DFT results

HSE run on NaBeVS3 (Cmcm) finished: computed band gap = 1.81 eV